An In atom (neighbours O at 2.07, 2.11, 2.14, 2.17 and 2.20 Å; nearest metal Zn at 3.06 Å; 2.31 Å from the defect) at an O vacancy (charge +2; the missing O was bonded to 2 In, 1 Ga and 1 Zn; nearest metals In at 2.3 Å, Zn at 2.4 Å, In at 2.5 Å, Ga at 2.8 Å and Zn at 3.3 Å) in amorphous InGaZnO4 was studied in HSE06 ΔSCF on r2SCAN geometries (remark: not checked against measurements; a learned potential made the glass; without the cell's charged background, about 0.2 eV higher per unit of positive charge), where its core-level In 3d binding-energy shift (relative to its element's mean in the defect-free film) equals 0.56 eV.
Within r2SCAN ΔSCF, an In atom (with a share of the trapped electrons; neighbours O at 2.10, 2.20, 2.23 and 2.45 Å; nearest metal In at 2.93 Å; 1.74 Å from the defect) at an O vacancy holding one H (charge -1; as H on metal; the missing O was bonded to 3 In; nearest metals In at 1.7 Å, In at 1.9 Å, In at 2.4 Å, Ga at 3.4 Å and In at 3.4 Å) in indium gallium oxide (amorphous, 1 In per 1 Ga) (remark: not checked against measurements; a learned potential made the glass; metals trap two of the electrons, and in HSE06 such forms are almost never as stable as charge +1; without the cell's charged background, about 0.2 eV higher per unit of positive charge) is found to have a core-level In 3d binding-energy shift (relative to its element's mean in the defect-free film) of -0.24 eV.
An In atom (with a share of the trapped electrons; neighbours O at 2.10, 2.33 and 2.34 Å; nearest metal Zn at 3.21 Å; 2.38 Å from the defect) at interstitial H (charge -1; as a hydroxyl; nearest metals In at 2.4 Å, Zn at 2.5 Å, In at 2.6 Å, Zn at 2.6 Å and Ga at 3.5 Å) in amorphous multicomponent oxide with In, Ga and Zn cations in a mole ratio of 1:1:4 was studied in LAK ΔSCF on r2SCAN geometries (remark: not checked against measurements; a learned potential made the glass; it may ionize in a larger cell; metals trap two of the electrons, and in HSE06 such forms are almost never as stable as charge +1; without the cell's charged background, about 0.2 eV higher per unit of positive charge), where its core-level In 3d binding-energy shift (relative to its element's mean in the defect-free film) equals -0.74 eV.
Within HSE06 ΔSCF on r2SCAN geometries, an In atom (neighbours O at 2.03, 2.14, 2.15, 2.15 and 2.35 Å; nearest metal Zn at 3.01 Å; 2.36 Å from the defect) at an O vacancy (charge +2; the missing O was bonded to 3 In and 1 Zn; nearest metals In at 2.4 Å, In at 2.4 Å, In at 2.4 Å, Zn at 2.9 Å and In at 3.2 Å) in amorphous multicomponent oxide with In, Ga and Zn cations in a mole ratio of 3:1:2 (remark: not checked against measurements; a learned potential made the glass; without the cell's charged background, about 0.2 eV higher per unit of positive charge) is found to have a core-level In 3d binding-energy shift (relative to its element's mean in the defect-free film) of 0.49 eV.
Within HSE06 ΔSCF on r2SCAN geometries, an In atom (with a share of the trapped electrons; neighbours O at 2.10, 2.12, 2.12 and 2.64 Å; nearest metal In at 2.88 Å; 3.46 Å from the defect) at an O vacancy holding one H (charge -1; as H on metal; the missing O was bonded to 2 In, 1 Ga and 1 Zn; nearest metals Zn at 1.9 Å, In at 2.0 Å, In at 2.5 Å, Ga at 2.6 Å and Zn at 3.2 Å) in amorphous multicomponent oxide with In, Ga and Zn cations in a mole ratio of 2:1:2 (remark: not checked against measurements; a learned potential made the glass; metals trap two of the electrons, and in HSE06 such forms are almost never as stable as charge +1; without the cell's charged background, about 0.2 eV higher per unit of positive charge) is found to have a core-level In 3d binding-energy shift (relative to its element's mean in the defect-free film) of -0.34 eV.
Within r2SCAN ΔSCF, P(O) in bixbyite indium oxide (charge +1, atom: In with 4 O at 2.09 to 2.18 Å and 1 P at 2.34 Å, 2.3 Å from the defect) (remark: such values missed their lab check, which had only other elements) is found to have a core-level In 3d binding-energy shift (relative to the same site in the perfect crystal) of 0.29 eV, a core-level In 3d binding-energy shift (relative to the mean over In's sites in the perfect crystal) of 0.30 eV, an initial-state part of the In 3d shift (relative to the same site in the perfect crystal) of 0.65 eV and a final-state (screening) part of the In 3d shift (relative to the same site in the perfect crystal) of -0.36 eV.
An In atom (with a share of the trapped electrons; neighbours O at 2.11, 2.24, 2.27 and 2.31 Å; nearest metal In at 2.85 Å; 1.9 Å from the defect) at an O vacancy (charge 0; the missing O was bonded to 4 In; nearest metals In at 1.9 Å, In at 2.0 Å, In at 2.6 Å, In at 2.6 Å and In at 3.6 Å) in amorphous multicomponent oxide with In, Ga and Zn cations in a mole ratio of 3:1:1 was studied in r2SCAN ΔSCF (remark: not checked against measurements; a learned potential made the glass), where its core-level In 3d binding-energy shift (relative to its element's mean in the defect-free film) equals -0.05 eV.
Within r2SCAN ΔSCF, an In atom (with a share of the trapped electrons; neighbours O at 2.04, 2.08, 2.20 and 2.22 Å; nearest metal Zn at 2.64 Å; 2.11 Å from the defect) at an O vacancy (charge 0; the missing O was bonded to 3 In and 1 Zn; nearest metals Zn at 1.7 Å, In at 2.1 Å, In at 2.1 Å, In at 2.6 Å and In at 3.5 Å) in amorphous multicomponent oxide with In, Ga and Zn cations in a mole ratio of 2:1:1 (remark: not checked against measurements; a learned potential made the glass) is found to have a core-level In 3d binding-energy shift (relative to its element's mean in the defect-free film) of -0.18 eV.
An In atom (bonded to 6 O at 2.15 to 2.49 Å; 3.1 Å from the defect's centre; 0.7 Å into the amorphous InGaZn4O7 from the interface) at an O vacancy with added 2 F (charge 0; 0.9 Å into the amorphous Al2O3 from the interface) in a stack of amorphous Al2O3 film on amorphous InGaZn4O7 was studied in r2SCAN ΔSCF on HSE06 geometries (remark: atoms' shifts narrowly missed their lab check; one small model of the interface), where its core-level In 3d binding-energy shift (relative to the same atom without the defect) equals 0.22 eV.
An In atom (with a share of the trapped electrons; neighbours O at 2.12, 2.13, 2.13 and 2.14 Å; nearest metal In at 2.89 Å; 2.88 Å from the defect) at interstitial H (charge -1; as a hydroxyl; nearest metals Zn at 2.4 Å, Zn at 2.4 Å, Ga at 2.5 Å, Zn at 2.6 Å and Ga at 2.8 Å) in amorphous multicomponent oxide with In, Ga and Zn cations in a mole ratio of 4:2:3 was studied in LAK ΔSCF on r2SCAN geometries (remark: not checked against measurements; a learned potential made the glass; it may ionize in a larger cell; metals trap two of the electrons, and in HSE06 such forms are almost never as stable as charge +1; without the cell's charged background, about 0.2 eV higher per unit of positive charge), where its core-level In 3d binding-energy shift (relative to its element's mean in the defect-free film) equals -0.54 eV.
An In atom (bonded to 4 P at 2.55 to 2.56 Å; 6.7 Å into the InP from the interface) in a stack of commensurately strained In0.5Ga0.5As on (001) InP was studied in r2SCAN ΔSCF on HSE06 geometries (remark: atoms' shifts narrowly missed their lab check; one small model of the interface; the alloy is an ordered stand-in; includes this model's interface dipole), where its core-level In 3d binding-energy shift (relative to the mean line inside the In0.5Ga0.5As) equals 0.15 eV.
An In atom (bonded to 4 O at 1.95 to 2.19 Å; 3.0 Å from the defect's centre; 0.4 Å into the amorphous SiO2 from the interface) at an O vacancy with added F (charge +1; 1.3 Å into the amorphous InGaZnO4 from the interface) in a stack of amorphous SiO2 film on amorphous InGaZnO4 was studied in r2SCAN ΔSCF on HSE06 geometries (remark: atoms' shifts narrowly missed their lab check; one small model of the interface; includes a wider rearrangement of the stack; includes this model's interface dipole), where its core-level In 3d binding-energy shift (relative to the mean line inside the amorphous InGaZnO4 without the defect) equals 0.94 eV.